First-principles data

We ran r2SCAN on ordered Mg0.5Zn0.5Se0.5S0.5(10-14) surface (R3m, no. 160) (top layer Zn, then SeS, from the bulk band edges) and found that its ionization energy is 6.04 eV. When ReB2-type tungsten diboride(10-11) surface (top layer B, then B and W) is calculated with r2SCAN, the surface energy γ is 3.50 J/m2.